r2SCAN+rVV10 run on ordered Hf₀.₂₅Zr₀.₇₅S₂ (space group P4̄3m, #215) (remark: doubtful) finished: hole mass (harmonic mean over directions) = 0.889 m_e
r2SCAN meta-GGA run on B2 thallous bromide finished: hole mass (harmonic mean over directions) = 0.406 m_e; vs measured: hole mass 0.7 m_e (cubic, polaron)
DFT (PBEsol) run on GaAlSc₂SiO₈ (space group Cm, #8), biaxially strained by -1% in the (010) plane (remark: doubtful) finished: hole mass (harmonic mean over directions) = 2.339 m_e
vdW-DF-cx run on K2NiF4-type calcium orthosilicate, biaxially strained by -1% in the (110) plane (remark: doubtful) finished: hole mass (harmonic mean over directions) = 1.143 m_e
DFT-LDA run on Zn₂SrN₂ (space group P3̄m1, #164) finished: hole mass (harmonic mean over directions) = 0.178 m_e
GLLB-SC run on ordered Sn₀.₂₅Ge₀.₇₅Se (space group Pm, #6), biaxially strained by +3% in the (001) plane finished: hole mass (harmonic mean over directions) = 0.574 m_e
PBE+D3 run on AlGa3O6 (space group R3), -1.6% biaxial strain in the (10-10) plane (remark: doubtful) finished: hole mass (harmonic mean over directions) = 1.528 m_e
LDA+U run on titanium orthosilicate (space group P6₃mc, #186) (remark: doubtful) finished: hole mass (harmonic mean over directions) = 1.832 m_e
r2SCAN meta-GGA run on ordered In₀.₂Ga₀.₄Al₀.₄Sb (space group Cm, #8) finished: hole mass (harmonic mean over directions) = 0.120 m_e
DFT (PBE) run on ordered Hf₀.₂₅Ti₀.₇₅O₂ (space group P2, #3) finished: hole mass (harmonic mean over directions) = 2.274 m_e
r2SCAN meta-GGA run on Pb₂ScSbO₆ (space group P4/mmm, #123), biaxially strained by +2.4% in the (100) plane finished: hole mass (harmonic mean over directions) = 0.631 m_e, energy relative to the unstrained cell = 13.68 meV/atom, mean in-plane stress, positive in tension = 6.571 GPa
DFT-LDA run on hafnium germanate (space group P4̄m2, #115), P = 4 GPa (remark: doubtful) finished: hole mass (harmonic mean over directions) = 1.595 m_e